We ran HSE06 hybrid DFT on Au on the Si site in alpha-Si₃N₄ (at the 6c position, 4 × N at ⟨d⟩ = 1.74 Å) (remark: spin-orbit coupling matters here, and is left out; less sure for a partly filled d or f shell; the host's gap may be too narrow) and found that its ε(-2/-3) − Ev is 3.57 eV and its Ec − ε(-2/-3) is 2.56 eV. When W on Sn's site in rutile SnO2 (space group P42/mnm) (in its lowest form at each charge) is calculated with DD-r2SCAN (remark: not checked against measurements), the ε(+2/+1) − Ev is 2.49 eV, the pressure coefficient of the energy separation from the VBM up to the (+2/+1) level is 1 meV/GPa and the pressure coefficient of the (+2/+1) transition level relative to the conduction band, as depth below the CBM is 52 meV/GPa.